Calculated properties

r2SCAN meta-GGA run on wurtzite polymorph of Zn₀.₆₇Mg₀.₃₃O missing 2.08% of its lattice oxygen with the resulting vacancies uncompensated, stress-free, one quasi-random Zn32Mg16O47 cell (remark: not checked against measurements) finished: electromechanical coupling kt² = 10.9 %
B3LYP-D4/C-PCM with 12 explicit outer waters run on [VCl(H₂O)₅]+ in water, octahedral, quartet finished: mean bond length from V to Cl = 2.565 Å, mean bond length from V to water = 2.169 Å, number of hydrogen bonds donated to the outer waters = 10, number of hydrogen bonds accepted from the outer waters = 6
HSE06 hybrid DFT run on polar orthorhombic HfO₂ (space group No. 29), oxygen monovacancy adjacent to oxygen-site nitrogen, charge 0, spin 1/2, on the O site with 3 Hf at a mean 2.10 Å and the O site with 4 Hf at a mean 2.18 Å, about C1 symmetry, nucleus: Hf with 5 O at 2.03 to 2.24 Å and 1 N at 2.07 Å, 3.94 Å from the atom with the most spin (remark: the electron may be partly the host's own) finished: net spin on the atom (in its Voronoi cell) = 0.136 electrons, net s spin on the atom (in its PAW sphere) = 0.001 electrons, net p spin on the atom (in its PAW sphere) = 0.003 electrons, net d spin on the atom (in its PAW sphere) = 0.047 electrons
harmonic transition-state theory on r²SCAN+rVV10//rev-vdW-DF2 run on formation of Ru(CH₃C(O)CHC(CH₂)O)(acac)* and H* from Ru(acac)2* on Ru(101̄1), acac: acetylacetonate (remark: the same calculation in rev-vdW-DF2 missed its lab check on barriers) finished: log10 of the forward rate constant in s⁻¹ (200 °C) = 13.0, log10 of the forward rate constant in s⁻¹ (300 °C) = 13.1, log10 of the forward rate constant in s⁻¹ (400 °C) = 13.1, log10 of the backward rate constant in s⁻¹ (300 °C, per site at unit coverages) = 5.1
scalar-relativistic r²SCAN run on pair of neutral Ru and Sb atoms in vacuum, lowest electronic state found, the interaction energy over the bare nuclei's repulsion (remark: not checked against measurements) finished: screening function (0.35 Å apart) = 0.0938, screening function (0.4 Å apart) = 0.0738, screening function (0.45 Å apart) = 0.0598, screening function (0.5 Å apart) = 0.0494, screening function (0.6 Å apart) = 0.0339, screening function (0.7 Å apart) = 0.0227
a mean-field microkinetic model on rev-vdW-DF2 (worse than guessing on published processes) run on thermal ALD of NbSi2 on Si-terminated NbSi2(10-12) from Nb(CH3)3Cl2, then Si2H6, doses: 10 Pa for 2 s then 100 Pa for 10 s, with 5 s purges (remark: this model missed its lab check; the model has no sink for the precursor's carbon, so any that stays limits growth; some by-products' volatility is assumed; saturation is unsure, as dense layers rebuild the surface; no growth of NbSi2, with solid C favoured; that may be false, as this functional puts deposition too far uphill; not yet steady) finished: net Nb growth per cycle (400 °C) = 0.00 atoms/nm², net Si growth per cycle (400 °C) = 0.00 atoms/nm²
ωB97M-V//ωB97X-D3(BJ) run on gas-phase dissociative ionization e⁻ + VO(OiPr) → V(OiPr) + O⁺ + 2 e⁻ (remark: not checked against measurements) finished: thermochemical threshold energy at 0 K = 20.15 eV
rev-vdW-DF2 run on bare Mo(110), ordered monolayer of the sulfonic acid C8H18O3S (R-SO3H → RSO3* + ½ H2, R = octyl), 4.77 molecules per nm², 1 per cell (remark: not checked against measurements) finished: reaction energy per molecule (from the uncoated surface and the gas, negative if favourable) = -3.12 eV, reaction energy per area (from the uncoated surface and the gas, negative if favourable) = -14.9 eV/nm², work function of the uncoated surface = 4.83 eV
r²SCAN ΔSCF run on Ga₂O₃ in the amorphous state, Ga atom (with a share of the trapped electrons; neighbours O at 1.90, 1.96 and 1.99 Å; nearest metal Ga at 2.49 Å; 1.62 Å from the defect) at an O vacancy (charge 0; the missing O was bonded to 3 Ga; nearest metals Ga at 1.6 Å, Ga at 1.6 Å, Ga at 3.0 Å, Ga at 3.1 Å and Ga at 3.8 Å) (remark: not checked against measurements; a learned potential made the glass) finished: core-level Ga 2p binding-energy shift (relative to its element's mean in the defect-free film) = -0.08 eV
LAK on r²SCAN geometries run on low-density amorphous InGaZnO₄ (5.53 g/cm³), O atom (bonded to 2 In and 2 Ga; 2.83 Å from the defect) at an O vacancy holding two H (charge +2; as one H on metal and a hydroxyl; the missing O was bonded to 3 In and 1 Ga; nearest metals Ga at 1.9 Å, In at 2.3 Å, In at 2.4 Å, In at 2.6 Å and In at 3.5 Å) (remark: such values missed their lab check; a learned potential made the glass; includes a lasting rearrangement of the glass) finished: quadrupole coupling C_Q of ¹⁷O = 3.70 MHz
r²SCAN+rVV10//rev-vdW-DF2 run on the reaction Ta(NH3)F3* → Ta(NH3)F2* + F* on N-terminated ε-TaN(10-11) (remark: this method puts whole depositions too far uphill) finished: reaction energy (each species adsorbed separately) = -0.69 eV
r²SCAN ΔSCF run on amorphous ternary oxide containing indium and gallium in a mole ratio of 1 to 1, In atom (with a share of the trapped electrons; neighbours O at 2.08, 2.14, 2.17 and 2.50 Å; nearest metal Ga at 2.55 Å; 2.19 Å from the defect) at an O vacancy (charge 0; the missing O was bonded to 1 In and 2 Ga; nearest metals Ga at 1.6 Å, In at 2.2 Å, Ga at 3.1 Å, Ga at 3.7 Å and In at 3.8 Å) (remark: not checked against measurements; a learned potential made the glass) finished: core-level In 3d binding-energy shift (relative to its element's mean in the defect-free film) = -0.49 eV
ωB97X-D3(BJ) run on reactant complex of the gas-phase ligand exchange Ru(C2H5)Cp(CO)2 + AlH(CH3)2 → RuHCp(CO)2 + Al(C2H5)(CH3)2, singlet finished: Ru-C distance (bond that the reaction breaks) = 2.15 Å, Ru-C Mayer bond order (bond that the reaction breaks) = 0.89, Al-H distance (bond that the reaction breaks) = 1.60 Å, Al-H Mayer bond order (bond that the reaction breaks) = 0.93, Ru-H distance (bond that the reaction forms) = 3.57 Å, Ru-H Mayer bond order (bond that the reaction forms) = 0.00
a collision-limit estimate on ωB97M(2)//PBE0-D3(BJ) run on gas-phase reaction La(NEtMe)3 → La(NEtMe)2 + NEtMe (remark: not checked against measurements) finished: log10 of an upper bound on the high-pressure rate constant in s⁻¹ (200 °C) = -15.9, log10 of an upper bound on the high-pressure rate constant in s⁻¹ (300 °C) = -9.6, log10 of an upper bound on the high-pressure rate constant in s⁻¹ (400 °C) = -5.1
BEEF-vdW on rescaled rev-vdW-DF2 geometries run on substitutional In on one Si site 1.5 Å below the Si-terminated IrSi(011) surface, axes b < a < c (remark: the same calculation in rev-vdW-DF2 missed its lab check on pure metals; metastable, as the impurity lies lower away from the site; reference state: a whole plane shifted sideways, so it may depend on the slab's size) finished: segregation energy (from the like site 4.5 Å deep, negative if this site is favored) = 0.10 eV
HSE06 hybrid DFT run on O-vacancy defect near the interface of an amorphous ZrO₂ film on amorphous Al₂O₃, 2.0 Å into the amorphous Al2O3 from interface 2, at a site bonded to 3 Al + 1 Zr (remark: one site in one model) finished: net spin moment (charge state 0) = 0.00 μB, shortest distance across the vacancy, Al-Al (charge state 0) = 2.48 Å
RPBE//rev-vdW-DF2 run on the reaction Al(acac)* → Al* + acac* on Rh(211), acac: acetylacetonate finished: activation barrier from the adsorbed reactant = 1.82 eV
r²SCAN ΔSCF on r²SCAN+rVV10 geometries run on bare NiAl(110) surface, surface Ni atom (bonded to 6 Al and 3 Ni, and to W of the adsorbate; 0.3 Å below the adsorbate-free surface's top heavy atom) beside intact adsorbed WF6, coverage 1.08 per nm² (remark: its lab check passed, but had no case like this; partly dissociated, with a bond stretched by over 18%; may be in another magnetic state; at best metastable, as a reacted form is lower) finished: core-level Ni 2p3/2 binding energy (from the Fermi level, calibrated to one measured line) = 853.02 eV, core-level Ni 2p3/2 binding-energy shift (relative to the substrate's own line) = 0.15 eV, initial-state part of the Ni 2p3/2 shift (relative to the substrate's own line) = 0.46 eV, final-state (screening) part of the Ni 2p3/2 shift (relative to the substrate's own line) = -0.31 eV
ωB97M-V/SMD//B3LYP-D4 with no outer waters run on aqueous [InF4(H2O)2]⁻, octahedral, singlet finished: intrinsic atomic orbital charge on In = 1.67 e, mean intrinsic atomic orbital charge per F ligand = -0.74 e, mean intrinsic atomic orbital charge per water ligand = 0.14 e, intrinsic atomic orbital charge on the most positive H = 0.433 e
scalar-relativistic r²SCAN run on pair of neutral Mn and Xe atoms in vacuum, lowest electronic state found, positive if the Xe end is positive finished: dipole moment (0.7 Å apart) = -1.50 D, dipole moment (0.8 Å apart) = 0.47 D, dipole moment (0.9 Å apart) = 0.61 D, dipole moment (1 Å apart) = 0.66 D, dipole moment (1.1 Å apart) = 0.69 D, dipole moment (1.2 Å apart) = 0.05 D
HSE06 (partly with r²SCAN force constants) + T-matrix and Boltzmann transport run on bixbyite In₂O₃ (space group No. 206), indium-site tantalum, C2-symmetric In site, charge +2, no free-carrier scattering, 1e20 defects/cm³ (remark: the same calculation in r2SCAN missed its lab check on dopants that give free carriers; the defect's scattering is probably a little low) finished: reduction of the lattice thermal conductivity at 300 K = 9.8 %, added thermal resistivity at 300 K = 8.5 m K/kW
HSE06 + Boltzmann transport with a constant relaxation time run on PtSbS (space group No. 198), r2SCAN structure (remark: the same calculation in r2SCAN missed its lab check on Hall coefficients for a constant mean free path; the mean Hall coefficient's sign depends on the scattering that is assumed) finished: ordinary weak-field Hall coefficient at 295 K (negative if electron-like) = -10.2 ×10⁻¹⁰ m³/C
RPBE on r²SCAN+rVV10 geometries run on one Co atom on free-standing graphene with a six-atom hole (one ring) whose 6 rim atoms each carry one H (remark: not checked against measurements; assumes that the spin changes freely) finished: barrier to pass through the sheet from where it lands = 0.80 eV
r2SCAN meta-GGA run on Hf impurity at the Σ5 (310)[001] symmetric tilt grain boundary in face-centered cubic Cu, one solute atom per 0.81 nm² (remark: this method missed its lab check) finished: segregation energy from a substitutional site in bulk Cu (negative if bound) (most stable site) = -1.52 eV
HSE06-D3(BJ)//r²SCAN+rVV10 run on surface-fluorinated rutile-type SnO₂(110) with an areal F density of 9.3 nm⁻², 1.29 nm² cell (remark: sensitive to the slab's thickness) finished: highest occupied level of the slab (relative to vacuum) = -10.93 eV, lowest unoccupied level of the slab (relative to vacuum) = -7.64 eV
LAK on r²SCAN geometries run on amorphous In-Ga-Zn oxide (In:Ga:Zn = 1:2:1), In atom (bonded to 5 O; 2.64 Å from the defect) at interstitial H (charge -1; as a hydroxyl; nearest metals Ga at 2.3 Å, Zn at 2.3 Å, In at 2.6 Å, Ga at 2.8 Å and Ga at 3.0 Å) (remark: such values missed their lab check, which had only other elements; a learned potential made the glass; it may ionize in a larger cell; metals trap two of the electrons, and in HSE06 such forms are almost never as stable as charge +1) finished: quadrupole coupling C_Q of ¹¹⁵In = 318 MHz
scalar-relativistic r²SCAN run on pair of neutral Sc and W atoms in vacuum, lowest electronic state found finished: highest occupied orbital energy (1.3 Å apart) = -3.57 eV, highest occupied orbital energy (1.4 Å apart) = -2.98 eV, highest occupied orbital energy (1.5 Å apart) = -2.63 eV, highest occupied orbital energy (1.6 Å apart) = -3.16 eV, highest occupied orbital energy (1.8 Å apart) = -3.75 eV, highest occupied orbital energy (2 Å apart) = -3.63 eV
transition-state theory on ωB97M-V//r²SCAN+rVV10 with a CCSD(T) cluster correction run on Si(001)-(2×1):H with non-rebonded SB steps, reaction BCl3(g) + H* → BCl2* + HCl(g) (exchange with a surface group; the two bonds swap partners) at a surface Si atom at a step's edge, 4.73 nm² cell (remark: not checked against measurements) finished: log10 of the rate of crossing the barrier in s⁻¹ (from the gas at 1 Torr, per free site, 400 °C) = -12.2, log10 of the rate of crossing the barrier in s⁻¹ (from the gas at 1 Torr, per free site, 600 °C) = -8.9, log10 of the rate of crossing the barrier in s⁻¹ (from the gas at 1 Torr, per free site, 800 °C) = -6.8, log10 of the rate of crossing the barrier in s⁻¹ (from the gas at 1 Torr, per free site, 1000 °C) = -5.3, log10 of the rate constant of crossing the barrier in s⁻¹ (from the adsorbed state, 400 °C) = -4.1, log10 of the rate constant of crossing the barrier in s⁻¹ (from the adsorbed state, 600 °C) = -0.4
scalar-relativistic CCSD(T) run on an isolated pair of neutral H and Zn atoms, lowest electronic state found, relative to the separate atoms (remark: not checked against measurements) finished: interaction energy (0.05 Å apart) = 5920.6 eV, interaction energy (0.07 Å apart) = 3725.2 eV, interaction energy (0.1 Å apart) = 2193.5 eV, interaction energy (0.125 Å apart) = 1540.0 eV, interaction energy (0.15 Å apart) = 1132.4 eV, interaction energy (0.2 Å apart) = 660.0 eV
unimolecular rate theory on PBE0-D3(BJ) run on gaseous Ru(MeCp)2, 10 Pa in 100 Pa of N2 (remark: the same calculation in ωB97M-V missed its lab check on main-group rates) finished: log10 of an upper bound on the total one-step unimolecular decomposition rate in s⁻¹ (100 °C) = -35.1, log10 of an upper bound on the total one-step unimolecular decomposition rate in s⁻¹ (200 °C) = -24.1, log10 of an upper bound on the total one-step unimolecular decomposition rate in s⁻¹ (300 °C) = -16.9, log10 of an upper bound on the total one-step unimolecular decomposition rate in s⁻¹ (400 °C) = -11.9, temperature at which an upper bound on the total one-step unimolecular decomposition rate reaches 0.01 s⁻¹ = 745 °C
ωB97M-V without VV10//ωB97X-D3(BJ) run on gaseous AgS, name: silver monosulfide (remark: not checked against measurements) finished: mean static electronic polarizability = 7.81 Å³
HSE06-D3(BJ)//r²SCAN+rVV10 run on a-Al₂O₃ with an OH site density of 7.2 sites/nm², reaction C3H9OSi* + H2 → C3H10OSi + H* at a full inhibitor layer of chlorotrimethylsilane (bound by SiMe3Cl + H* → SiC3H9* + HCl; 2.7 per nm²), 1.11 nm² cell (remark: r2SCAN+rVV10 missed its lab check on layers' densities and losses; one patch of a glass that a learned potential made; the slab has a lower form) finished: activation barrier (from the adsorbed state) = 1.65 eV, transition-state energy (relative to the separated reactants) = 1.57 eV